Simulation summary

1. CsO in Cmce, +2.25% uniaxial strain along [010], other dimensions held: HSE06 calculated lowest direct band-gap energy E_dir 3.197 eV